DFT results

ordered Cd0.25Zn0.75Te (#156), neutral cadmium self-interstitial, relative to the pure elements, supercell of 32 atoms
functional: DFT-PBE
remark: doubtful: it includes the strain energy of another functional's geometry
E_f: 2.1 eV

rock-salt ZnO, (110) face, 9.1 Å thick film
functional: DFT-PBEsol
ionisation energy: 5.2 eV
experimental value: ZnO (P63mc): ionisation energy = 7.92 eV

ordered InSe0.5S0.5 (#160), 2D slab, number of layers: 2
functional: PBE0@PBE
calculated direct band gap: 2.492 eV

NbSnS2 (P63/mmc), neutral Nb vacancy, 32-atom cell
functional: DFT-PBEsol
density of states N(E) averaged over approximately EF ± 0.4 eV: 0.459 states/eV per atom

Cu3Mg3P4 (#215)
functional: DFT (LDA)
remark: doubtful: it includes the strain energy of another functional's geometry
ΔEf: -0.1 eV atom⁻¹

V3B2 (#127), (100) face, 8.5 Å thick film
functional: DFT (LDA)
remark: doubtful: it includes the strain energy of another functional's geometry
surface energy σ: 4.5 J/m²

Ta3CN2 (Amm2), (010) surface, 4.5 Å film
functional: DFT-r2SCAN
surface energy σ: 3.7 J/m²

Na3Cu5O4 (#8), neutral oxygen vacancy (next to 2 Cu), relative to the pure elements, supercell of 24 atoms
functional: RPBE
remark: doubtful: it includes the strain energy of another functional's geometry
E_f: 3.2 eV

B4N3P (Cm), O substituting for N (site 2 of 3), 1 in 15
functional: DFT-PBEsol
lattice parameter a: 5.915 Å
unit-cell edge length b: 2.560 Å
cell parameter along the c axis: 9.299 Å
average distance from the impurity site to the 3 nearest atoms: 1.504 Å
relative change in volume per atom: -0.899 %

K5Ba2Sb3, film, in (100) orientation,, thickness: approx. 9 Å, indexing: ordered cell, substitution: Na for outermost K
functional: DFT-r2SCAN
EA: 2.6 eV

MoPtS3Se (Pm), sheet, 2 layers
functional: r2SCAN+rVV10
magnetic moment: 0.0 μ_B/atom

Sn2SiGe3 (#156), (11-20) face, 4.2-Å-thick slab passivated with hydrogen
functional: DFT-PBE
surface energy referenced to the bulk and molecular H2: 0.288 J/m²

K2Te (Fm-3m)
functional: DFT-PBE
lattice parameter a: 8.201 Å
D_calc: 2.478 g/cm^3
mean nearest-neighbour distance: 3.551 Å
average nearest-neighbor distance around K (CN = 4): 3.551 Å
experimental value: a = 8.168 Å (antifluorite), density = 2.51 g/cm³ (fluorite, X-ray)

HfTiN2 (C2/m)
functional: AM05
density of states N(E) averaged over approximately EF ± 0.4 eV: 0.378 states/eV per atom

ordered Mg0.75Zn0.25O (#156), (11-20) face, 6.4 Å thick film
functional: PBE0@PBE
EA: 2.3 eV

ordered CdSe0.75Te0.25 (#156), neutral tellurium vacancy, relative to the pure elements, supercell of 32 atoms
functional: revPBE+D3(BJ)
remark: doubtful: it includes the strain energy of another functional's geometry
E_f: 2.5 eV